DFT results

| formula | symmetry | system | theory | remark | result |
|---|---|---|---|---|---|
| cubic Ir | Fm-3m | titanium diffusion via vacancies, on the Ir sublattice, in a pair with one Ir vacancy | optB86b-vdW on r2SCAN geometries | the same calculation in r2SCAN missed its lab check on differences between solutes; a lower, disordered structure isn't counted | activation energy of diffusion with equilibrium vacancies 4.46 eV; activation energy of diffusion at a fixed vacancy concentration 2.70 eV |
| cubic CoSi₂ | Fm-3m | lithium diffusion via vacancies, Si sublattice, paired with V_Si, rich limits at the elemental references or the onset of spontaneous vacancy formation, other compounds not considered | r²SCAN | this method missed its lab check; an upper bound; a lower path may be missing; diffusion in real samples may be far faster | activation energy of diffusion with equilibrium vacancies (Co-rich) 3.26 eV; activation energy of diffusion with equilibrium vacancies (Si-rich) 3.88 eV |
| cubic TaC | Fm-3m | nickel diffusion via vacancies, Ta sublattice, paired with V_Ta, rich limits at the elemental references or the onset of spontaneous vacancy formation, other compounds not considered | optB86b-vdW on r2SCAN geometries | the same calculation in r2SCAN missed its lab check; a lower path may be missing; diffusion in real samples may be far faster | activation energy of diffusion with equilibrium vacancies (Ta-rich) 7.03 eV; activation energy of diffusion with equilibrium vacancies (C-rich) 6.43 eV |
| cubic Al₃Sc | Pm-3m | iron diffusion via vacancies, Al sublattice, paired with V_Al, rich limits at the elemental references or the onset of spontaneous vacancy formation, other compounds not considered | RPBE on r2SCAN geometries | the same calculation in r2SCAN missed its lab check; diffusion in real samples may be far faster | activation energy of diffusion with equilibrium vacancies (Al-rich) 2.80 eV; activation energy of diffusion with equilibrium vacancies (Sc-rich) 2.21 eV |
| cubic TiN | Fm-3m | copper diffusion via vacancies, Ti sublattice, paired with V_Ti, rich limits at the elemental references or the onset of spontaneous vacancy formation, other compounds not considered | PBEsol on r2SCAN geometries | the same calculation in r2SCAN missed its lab check; diffusion in real samples may be far faster | activation energy of diffusion with equilibrium vacancies (Ti-rich) 5.56 eV; activation energy of diffusion with equilibrium vacancies (N-rich) 3.02 eV |
| cubic NbC | Fm-3m | molybdenum diffusion via vacancies, Nb sublattice, paired with V_Nb, rich limits at the elemental references or the onset of spontaneous vacancy formation, other compounds not considered | r²SCAN | this method missed its lab check; diffusion in real samples may be far faster | activation energy of diffusion with equilibrium vacancies (Nb-rich) 7.50 eV; activation energy of diffusion with equilibrium vacancies (C-rich) 7.43 eV |
| Cu | Fm-3m | Ru migration by the vacancy mechanism, on Cu's site, paired with a vacancy of Cu | r²SCAN | this method missed its lab check on differences between solutes | activation energy of diffusion with equilibrium vacancies 2.37 eV; activation energy of diffusion at a fixed vacancy concentration 1.21 eV |
| tetragonal TiAlN₂ | I4₁/amd | cobalt diffusion via vacancies, alloy with ordered site occupancy, diffusing atom at a N lattice site, forming a pair with a missing N atom | r²SCAN | this method missed its lab check; a lower path may be missing; diffusion in real samples may be far faster | activation energy of diffusion with equilibrium vacancies (against N2) 6.60 eV |
| tetragonal TiAl₃ | I4/mmm | magnesium diffusion via vacancies, Al sublattice, paired with V_Al, rich limits at the elemental references or the onset of spontaneous vacancy formation, other compounds not considered | optB86b-vdW on r2SCAN geometries | the same calculation in r2SCAN missed its lab check; an upper bound; diffusion in real samples may be far faster | activation energy of diffusion with equilibrium vacancies (Ti-rich) 2.62 eV; activation energy of diffusion with equilibrium vacancies (Al-rich) 3.16 eV |
| Ta2N | P-31m | W migration by the vacancy mechanism, on Ta's site, paired with a vacancy of Ta, rich limits set by the pure elements or spontaneous vacancies, ignoring other compounds | r²SCAN | this method missed its lab check; diffusion in real samples may be far faster | activation energy of diffusion with equilibrium vacancies (Ta-rich) 6.03 eV; activation energy of diffusion with equilibrium vacancies (N-rich) 4.49 eV |
| hexagonal Ti₂AlC | P6₃/mmc | silver diffusion via vacancies, on the Al sublattice, in a pair with one Al vacancy | r²SCAN | this method missed its lab check; diffusion in real samples may be far faster | activation energy of diffusion with equilibrium vacancies (against bulk Al) 3.79 eV |
| hexagonal WC | P-6m2 | magnesium diffusion via vacancies, W sublattice, paired with V_W, rich limits at the elemental references or the onset of spontaneous vacancy formation, other compounds not considered | PBEsol on r2SCAN geometries | the same calculation in r2SCAN missed its lab check; may not be converged with the cell's size; diffusion in real samples may be far faster | activation energy of diffusion with equilibrium vacancies (W-rich) 9.54 eV; activation energy of diffusion with equilibrium vacancies (C-rich) 9.05 eV |
| cubic HfN | Fm-3m | nickel diffusion via vacancies, Hf sublattice, paired with V_Hf, rich limits at the elemental references or the onset of spontaneous vacancy formation, other compounds not considered | optB86b-vdW on r2SCAN geometries | the same calculation in r2SCAN missed its lab check; diffusion in real samples may be far faster | activation energy of diffusion with equilibrium vacancies (Hf-rich) 4.52 eV; activation energy of diffusion with equilibrium vacancies (N-rich) 2.87 eV |
| cubic Rh | Fm-3m | nickel diffusion via vacancies, on the Rh sublattice, in a pair with one Rh vacancy | r²SCAN | this method missed its lab check on differences between solutes | activation energy of diffusion with equilibrium vacancies 3.46 eV; activation energy of diffusion at a fixed vacancy concentration 1.62 eV |
| hexagonal Ru | P6₃/mmc | cobalt diffusion via vacancies, on the Ru sublattice, in a pair with one Ru vacancy | PBEsol on r2SCAN geometries | the same calculation in r2SCAN missed its lab check on differences between solutes | activation energy of diffusion with equilibrium vacancies 5.06 eV; activation energy of diffusion at a fixed vacancy concentration 2.02 eV |
| RuTi | Pm-3m | Ru migration by the vacancy mechanism, self-diffusion, rich limits set by the pure elements or spontaneous vacancies, ignoring other compounds | optB86b-vdW on r2SCAN geometries | the same calculation in r2SCAN missed its lab check; an upper bound; diffusion in real samples may be far faster | activation energy of diffusion with equilibrium vacancies (Ru-rich) 6.77 eV; activation energy of diffusion with equilibrium vacancies (Ti-rich) 5.24 eV |
| cubic NiAl | Pm-3m | tin diffusion via vacancies, Al sublattice, paired with V_Al, rich limits at the elemental references or the onset of spontaneous vacancy formation, other compounds not considered | optB86b-vdW on r2SCAN geometries | the same calculation in r2SCAN missed its lab check; an upper bound; diffusion in real samples may be far faster | activation energy of diffusion with equilibrium vacancies (Ni-rich) 2.34 eV; activation energy of diffusion with equilibrium vacancies (Al-rich) 3.41 eV |
| W | Pm-3n | Al migration by the vacancy mechanism, on W's site, paired with a vacancy of W | optB86b-vdW on r2SCAN geometries | the same calculation in r2SCAN missed its lab check on differences between solutes | activation energy of diffusion with equilibrium vacancies 6.17 eV; activation energy of diffusion at a fixed vacancy concentration 2.57 eV |
| tetragonal Ti₂CN | I4₁/amd | titanium vacancy migration, ordered alloy, self-diffusion of a constituent element | PBEsol on r2SCAN geometries | the same calculation in r2SCAN missed its lab check; diffusion in real samples may be far faster | activation energy of diffusion with equilibrium vacancies (against bulk Ti) 10.70 eV |
| VN | P-6m2 | Co migration by the vacancy mechanism, on V's site, paired with a vacancy of V, rich limits set by the pure elements or spontaneous vacancies, ignoring other compounds | r²SCAN | this method missed its lab check; diffusion in real samples may be far faster | activation energy of diffusion with equilibrium vacancies (V-rich) 6.58 eV; activation energy of diffusion with equilibrium vacancies (N-rich) 3.87 eV |
| cubic TiC | Fm-3m | nickel diffusion via vacancies, C sublattice, paired with V_C, rich limits at the elemental references or the onset of spontaneous vacancy formation, other compounds not considered | optB86b-vdW on r2SCAN geometries | the same calculation in r2SCAN missed its lab check; diffusion in real samples may be far faster | activation energy of diffusion with equilibrium vacancies (Ti-rich) 2.18 eV; activation energy of diffusion with equilibrium vacancies (C-rich) 3.04 eV |
| TiSi2 | Fddd | Ag migration by the vacancy mechanism, on Ti's site, paired with a vacancy of Ti, axes a < b < c, rich limits set by the pure elements or spontaneous vacancies, ignoring other compounds | PBEsol on r2SCAN geometries | the same calculation in r2SCAN missed its lab check; an upper bound; diffusion in real samples may be far faster | activation energy of diffusion with equilibrium vacancies (Ti-rich) 7.95 eV; activation energy of diffusion with equilibrium vacancies (Si-rich) 5.94 eV |
| tetragonal WSi₂ | I4/mmm | platinum diffusion via vacancies, Si sublattice, paired with V_Si, rich limits at the elemental references or the onset of spontaneous vacancy formation, other compounds not considered | RPBE on r2SCAN geometries | the same calculation in r2SCAN missed its lab check; may not be converged with the cell's size; diffusion in real samples may be far faster | activation energy of diffusion with equilibrium vacancies (W-rich) 1.97 eV; activation energy of diffusion with equilibrium vacancies (Si-rich) 2.42 eV |
| hexagonal TaSi₂ | P6₂22 | silicon vacancy migration, self-diffusion, chemical potentials bounded by the elemental phases or spontaneous vacancy formation, competing compounds not considered | RPBE on r2SCAN geometries | the same calculation in r2SCAN missed its lab check; diffusion in real samples may be far faster | activation energy of diffusion with equilibrium vacancies (Ta-rich) 1.81 eV; activation energy of diffusion with equilibrium vacancies (Si-rich) 2.48 eV |